Calculated properties

GFN1-xTB (tight binding) run on Al₄AsIn₂P₅ (P3m1, #156) finished: bulk modulus = 68 GPa
GGA-PBEsol run on Al₂LiNaSe₄ (I4̄, #82) finished: bulk modulus = 34 GPa
HSE run on La2PtSe (P4/mmm) finished: bulk modulus = 73 GPa
GGA-PBEsol run on BeCu₂GeTe₄ (I4̄, #82) finished: bulk modulus = 59 GPa
MACE-MPA-0 (machine-learned potential) run on BaP₂Pd₂ (I4/mmm, #139) finished: bulk modulus = 63 GPa
PET-OMAD-S (machine-learned potential) run on Hg2SnSiAs4 (I-4) finished: bulk modulus = 59 GPa
rVV10 run on ordered Zr₀.₅Ti₀.₅Se₃ (Pm, #6) finished: bulk modulus = 36 GPa
GGA-PBEsol run on LaNaOS (P4/nmm, #129) finished: bulk modulus = 63 GPa
GGA-PBEsol run on F₄H₂KTl (I422, #97) finished: bulk modulus = 30 GPa
GGA-PBEsol run on Cd₂MgTe₈Zn₅ (P3m1, #156) finished: bulk modulus = 45 GPa
PET-OMAD-S (machine-learned potential) run on AlMgRhTi (F4̄3m, #216) finished: bulk modulus = 131 GPa
MACE-MPA-0 (machine-learned potential) run on GaIrS (Pmn2₁, #31) finished: bulk modulus = 95 GPa
MACE-MPA-0 (machine-learned potential) run on ordered Sn₀.₆₂₅Si₀.₃₇₅ (Pm, #6) finished: bulk modulus = 57 GPa
HSE run on Al₃Zn (Cmmm, #65) finished: bulk modulus = 80 GPa
HSE run on HgO₆Zn₅ (C2/m, #12) (remark: doubtful: the cell is unstable against strain in DFT) finished: bulk modulus = 171 GPa
GGA-PBEsol run on C₂NiY (Amm2, #38) finished: bulk modulus = 170 GPa
GGA-PBEsol run on SeTe₅Zn₆ (P3m1, #156) finished: bulk modulus = 52 GPa
GGA-PBEsol run on NbVWZr (F4̄3m, #216) finished: bulk modulus = 184 GPa
GGA-PBEsol run on F₄La₃LuS₄ (Imm2, #44) finished: bulk modulus = 97 GPa
GGA-PBEsol run on CdNa₂PbS₂Se₂ (Fmm2, #42) finished: bulk modulus = 31 GPa
GGA-PBEsol run on NZnZr₂ (R3̄m, #166) finished: bulk modulus = 136 GPa
HSE run on In₃PdPt₂ (P3̄m1, #164) finished: bulk modulus = 142 GPa
GGA-PBEsol run on CoNi₇ (Fm3̄m, #225) finished: bulk modulus = 234 GPa
GGA-PBEsol run on Br₂Ca₄STe (P2/m, #10) finished: bulk modulus = 36 GPa